Simulation summary

Crystal  Space group  Case  Theory  Remark  Result
NbWMo2S8  #25  at 1.5 GPa  DFT-LDA  doubtful  electronic DOS in a window of about ±0.4 eV centered on the Fermi energy 0.239 states/eV per atom
YbC6  #194  -  DFT (PBEsol)  doubtful  electronic DOS in a window of about ±0.4 eV centered on the Fermi energy 0.333 states/eV per atom
GeTaCSn  #156  at 4 GPa  revPBE  -  electronic DOS in a window of about ±0.4 eV centered on the Fermi energy 0.457 states/eV per atom
NiMn  P4/mmm  +0.75% uniaxial strain along [001]  DFT (r2SCAN)  doubtful  electronic DOS in a window of about ±0.4 eV centered on the Fermi energy 0.673 states/eV per atom
NbBi2O6  #61  at 20 GPa  DFT (PBEsol)  -  electronic DOS in a window of about ±0.4 eV centered on the Fermi energy 0.338 states/eV per atom
Nb3MoCo8  #115  -  DFT-LDA  -  electronic DOS in a window of about ±0.4 eV centered on the Fermi energy 1.666 states/eV per atom; maximum spin magnetic moment on a single atom 0.000 Bohr magnetons
LiInIr4O8  F-43m  +2% biaxial strain in the (001) plane  TPSS  -  electronic DOS in a window of about ±0.4 eV centered on the Fermi energy 0.302 states/eV per atom
Hf3CN2  #63  -  DFT (PBE)  -  electronic DOS in a window of about ±0.4 eV centered on the Fermi energy 0.242 states/eV per atom; relative energy E_rel (reference: I4/mmm ordering) -5.037 meV/atom
Ti4SSe5Te2  Pm  -  DFT (PBE)  -  electronic DOS in a window of about ±0.4 eV centered on the Fermi energy 0.587 states/eV per atom
Nb2AlN3  #12  on the lattice of Nb2VN3  DFT (PBEsol)  -  electronic DOS in a window of about ±0.4 eV centered on the Fermi energy 0.321 states/eV per atom
TaTi3Se8  #164  +3.6% biaxial strain in the (0001) plane  GFN1-xTB (tight binding)  doubtful: it relaxed to a cell whose proportions differ from the given one's by over 8%  electronic DOS in a window of about ±0.4 eV centered on the Fermi energy 1.004 states/eV per atom; elastic strain energy 17.41 meV/atom; mean in-plane stress (negative in compression) 3.529 GPa
Mo2VReS8  Pmm2  +3% biaxial strain in the (010) plane  DFT-LDA  -  electronic DOS in a window of about ±0.4 eV centered on the Fermi energy 0.356 states/eV per atom; elastic strain energy 21.00 meV/atom; mean in-plane stress (negative in compression) 6.806 GPa
TaNbC2  #12  -  DFT (r2SCAN)  -  electronic DOS in a window of about ±0.4 eV centered on the Fermi energy 0.324 states/eV per atom
Mo2S3Te  #46  on the lattice of Sn2S3Te  DFT (PBE)  -  electronic DOS in a window of about ±0.4 eV centered on the Fermi energy 0.748 states/eV per atom; spin polarization near E_F 0.61 %; maximum spin magnetic moment on a single atom 0.433 Bohr magnetons
HfRuV2S8  #10  -  DFT (r2SCAN)  -  electronic DOS in a window of about ±0.4 eV centered on the Fermi energy 0.575 states/eV per atom
Pt2Ge  #62  -  DFT (PBEsol)  -  electronic DOS in a window of about ±0.4 eV centered on the Fermi energy 0.254 states/eV per atom
Sn6S  P-31c  -  rev-vdW-DF2  doubtful  electronic DOS in a window of about ±0.4 eV centered on the Fermi energy 0.501 states/eV per atom
HfTi2TaSi8  #6  -  WC  -  electronic DOS in a window of about ±0.4 eV centered on the Fermi energy 0.382 states/eV per atom
Ta4AlC3  P63/mmc  -  DFT (PBEsol)  -  electronic DOS in a window of about ±0.4 eV centered on the Fermi energy 0.303 states/eV per atom
RuNiSi4  R-3m  -  DFT (PBEsol)  -  electronic DOS in a window of about ±0.4 eV centered on the Fermi energy 0.335 states/eV per atom
HfTaNbN3  #8  -  DFT (r2SCAN)  -  electronic DOS in a window of about ±0.4 eV centered on the Fermi energy 0.319 states/eV per atom
MnFeNi6  #65  -1.5% biaxial strain in the (001) plane  r2SCAN+rVV10  -  electronic DOS in a window of about ±0.4 eV centered on the Fermi energy 0.491 states/eV per atom; spin polarization near E_F -36.96 %; maximum spin magnetic moment on a single atom 3.467 Bohr magnetons
Mo3ReS5Se3  #6  -  DFT (PBE)  -  electronic DOS in a window of about ±0.4 eV centered on the Fermi energy 0.257 states/eV per atom
iron selenide  #67  +1.5% uniaxial strain along [010]  DFT-LDA  -  electronic DOS in a window of about ±0.4 eV centered on the Fermi energy 0.628 states/eV per atom; maximum spin magnetic moment on a single atom 1.956 Bohr magnetons
V3Al2N  #213  +2% biaxial strain in the (001) plane  LAK  -  electronic DOS in a window of about ±0.4 eV centered on the Fermi energy 0.546 states/eV per atom
WTaCN  #6  +1.5% biaxial strain in the (001) plane  DFT (r2SCAN)  -  electronic DOS in a window of about ±0.4 eV centered on the Fermi energy 0.286 states/eV per atom; elastic strain energy 11.18 meV/atom; mean in-plane stress (negative in compression) 10.80 GPa
Al5BN3As3  #8  at 3 GPa  DFT (PBEsol)  doubtful: the average over energy may be far from the value at the Fermi level itself, and can even change the other way  electronic DOS in a window of about ±0.4 eV centered on the Fermi energy 0.147 states/eV per atom
HfWNb2O8  #47  -  DFT (PBE)  -  electronic DOS in a window of about ±0.4 eV centered on the Fermi energy 0.498 states/eV per atom
Ti2CrN3  #12  -  DFT (PBEsol)  -  electronic DOS in a window of about ±0.4 eV centered on the Fermi energy 0.460 states/eV per atom; spin polarization near E_F -7.56 %; maximum spin magnetic moment on a single atom 1.502 Bohr magnetons
Fe2CoNiB2  #28  +1% biaxial strain in the (001) plane  DFT (PBEsol)  -  electronic DOS in a window of about ±0.4 eV centered on the Fermi energy 0.894 states/eV per atom; spin polarization near E_F -30.52 %; maximum spin magnetic moment on a single atom 1.793 Bohr magnetons; elastic strain energy 1.928 meV/atom; mean in-plane stress (negative in compression) 3.855 GPa
HfTiCu2Ge2  #65  -  revPBE  -  electronic DOS in a window of about ±0.4 eV centered on the Fermi energy 0.370 states/eV per atom
C14 YOs2  -  -  DFT (PBEsol)  -  electronic DOS in a window of about ±0.4 eV centered on the Fermi energy 0.924 states/eV per atom